{"formula": "β-lead monoxide", "sg": "No. 57", "xc": "r²SCAN + SOC", "magnitude of the valence-band spin splitting [meV]": 0.00, "valence-band linear Rashba/Dresselhaus spin-splitting coefficient [eV Å]": 0.00, "conduction-electron spin splitting [meV]": 0.00, "CB spin-splitting coefficient α [eV Å]": 0.00}